DFT results

At the PBEsol level, MgScGa6 (P4/mmm) shows a lowest Γ-point phonon frequency excluding acoustic modes (imaginary reported as negative) of 68.55 cm^-1, a phonon-limited basal-plane resistivity at 300 K of 15.04 micro-ohm cm, a phonon contribution to the c-axis resistivity at 300 K of 16.00 micro-ohm cm, a λ of 0.686 and an electronic mean free path ℓ at 300 K of 6.150 nm.
At the MACE-MPA-0 (machine-learned potential) level, Sc2HfMn (P4/mmm) shows a heat of formation of 0.1 eV/atom.
At the r²SCAN level, K2Ca2I5Br (P1) shows a maximum phonon frequency at Γ (simulation cell) of 195.2 cm^-1 and a mixing enthalpy with respect to R-3 KCaBr3 and R-3 KCaI3 of 3.567 meV/atom.
According to PBEsol, Ti2Cu2InGa (P-6m2) has a ρλ perpendicular to the c-axis of 23.88 10⁻¹⁶ Ω m², a ρλ product along [001] of 4.588 10⁻¹⁶ Ω m², a Hill-averaged Poisson ratio of 0.281, a longitudinal sound speed in the polycrystalline material of 5.394 km s⁻¹, a speed of sound (shear waves, polycrystal) of 2.977 km s⁻¹ and a ΘD (elastic) of 399.4 K.